First-principles data

formula & functional & remark & Cahill-Watson-Pohl minimum thermal conductivity at room temperature [W/m-K] & high-T Cahill-Watson-Pohl minimum thermal conductivity [W/m-K] & speed of sound (longitudinal) [km s⁻¹] & shear sound velocity [km s⁻¹] \\
\hline
amorphous Al65Si35 oxide & r2SCAN+rVV10 & a learned potential made the glass & 1.3 & 1.6 & 7.04 & 4.01 \\
Al0.43Ti0.36Hf0.21O1.785 glass & r2SCAN+rVV10 & a learned potential made the glass & 1.2 & 1.5 & 6.32 & 3.38 \\
Sb0.16Te0.57S0.27 glass & r2SCAN+rVV10 & a learned potential made the glass; its conductivities tend to be high & 0.25 & 0.26 & 2.27 & 1.22 \\
Sb0.39Se0.27S0.34 glass & r2SCAN+rVV10 & a learned potential made the glass; its conductivities tend to be high & 0.31 & 0.31 & 2.49 & 1.37 \\
amorphous B38C31N20H11 at 3.148 g/cm³ & r2SCAN+rVV10 & a learned potential made the glass; the glass is under strong stress & 2.0 & 5.6 & 15.0 & 8.64 \\
Ge0.26Te0.16S0.58 glass & r2SCAN+rVV10 & a learned potential made the glass; its conductivities tend to be high & 0.30 & 0.31 & 2.49 & 1.37 \\
As0.14Sb0.25Se0.61 glass & r2SCAN+rVV10 & a learned potential made the glass; its conductivities tend to be high & 0.26 & 0.26 & 2.22 & 1.15 \\
Si0.55Sr0.24Na0.21O1.445 glass & r2SCAN+rVV10 & a learned potential made the glass & 0.89 & 0.99 & 4.99 & 2.78 \\
amorphous Si44Ge22S34 & r2SCAN+rVV10 & a learned potential made the glass; its conductivities tend to be high & 0.71 & 0.77 & 5.06 & 2.98 \\
Ge0.46Se0.54 glass & r2SCAN+rVV10 & a learned potential made the glass; its conductivities tend to be high & 0.34 & 0.35 & 2.66 & 1.50 \\
Ga0.47In0.29Sn0.24O1.62 glass & r2SCAN+rVV10 & a learned potential made the glass & 0.98 & 1.1 & 5.24 & 2.71 \\
Sb0.46S0.54 glass & r2SCAN+rVV10 & a learned potential made the glass; its conductivities tend to be high & 0.31 & 0.31 & 2.50 & 1.35 \\
In0.51Si0.27Ge0.22O1.745 glass & r2SCAN+rVV10 & a learned potential made the glass & 0.91 & 1.0 & 4.94 & 2.56 \\
amorphous Ti37Si33Nb30 oxide & r2SCAN+rVV10 & a learned potential made the glass & 0.99 & 1.1 & 5.39 & 3.00 \\
Si0.75C0.17O0.08 glass (2.451 g/cm3) & r2SCAN+rVV10 & a learned potential made the glass & 1.2 & 1.5 & 8.10 & 4.92 \\
HfAlZrLaOxNy glass (Hf:Al:Zr:La = 50:26:15:9, O:N = 69:31) & r2SCAN+rVV10 & a learned potential made the glass & 0.98 & 1.1 & 5.22 & 2.79 \\
Sn0.52Zn0.32W0.16O1.84 glass & r2SCAN+rVV10 & a learned potential made the glass & 0.82 & 0.90 & 4.38 & 2.30 \\
Ge0.35Sb0.35Se0.3 glass & r2SCAN+rVV10 & a learned potential made the glass; its conductivities tend to be high & 0.36 & 0.37 & 2.91 & 1.62 \\
amorphous Si75C25 at 2.384 g/cm³ & r2SCAN+rVV10 & a learned potential made the glass & 1.2 & 1.5 & 8.06 & 4.98 \\
Al0.39Zr0.39Ga0.17Ti0.05O1.72 glass & r2SCAN+rVV10 & a learned potential made the glass & 1.2 & 1.4 & 6.37 & 3.32 \\
SiMgOxNy glass (Si:Mg = 87:13, O:N = 42:58) & r2SCAN+rVV10 & a learned potential made the glass & 1.4 & 2.0 & 8.55 & 4.95 \\
amorphous Sb34Ge6Se60 & r2SCAN+rVV10 & a learned potential made the glass; its conductivities tend to be high & 0.26 & 0.27 & 2.25 & 1.22 \\
Si–N–H glass (49 at.% Si, 11 at.% N and 40 at.% H, 1.806 g/cm3) & r2SCAN+rVV10 & a learned potential made the glass & 1.0 & 1.2 & 5.74 & 3.34 \\
Si–C–N–H glass (43 at.% Si, 21 at.% C, 27 at.% N and 9 at.% H, 2.811 g/cm3) & r2SCAN+rVV10 & a learned potential made the glass & 1.6 & 2.6 & 10.2 & 6.25 \\
Zn0.77In0.13Si0.1O1.165 glass & r2SCAN+rVV10 & a learned potential made the glass & 0.93 & 1.0 & 5.12 & 2.51 \\
In0.52Zn0.48O1.26 glass & r2SCAN+rVV10 & a learned potential made the glass & 0.89 & 1.0 & 4.96 & 2.43 \\
HfAlZrOxNy glass (Hf:Al:Zr = 70:22:8, O:N = 70:30) & r2SCAN+rVV10 & a learned potential made the glass & 1.0 & 1.1 & 5.28 & 2.76 \\
amorphous B60C17N15H8 at 2.468 g/cm³ & r2SCAN+rVV10 & a learned potential made the glass & 1.9 & 4.1 & 12.6 & 7.48 \\
As0.07Se0.24S0.69 glass & r2SCAN+rVV10 & a learned potential made the glass; its conductivities tend to be high & 0.28 & 0.28 & 2.29 & 1.21 \\
Al0.78Si0.22O1.61 glass & r2SCAN+rVV10 & a learned potential made the glass & 1.4 & 1.7 & 7.51 & 4.08 \\
amorphous Zr83Ba17 oxide & r2SCAN+rVV10 & a learned potential made the glass & 0.92 & 1.0 & 5.33 & 2.77 \\
amorphous Al65Si35 oxynitride with 18% N & r2SCAN+rVV10 & a learned potential made the glass & 1.4 & 1.9 & 7.88 & 4.43 \\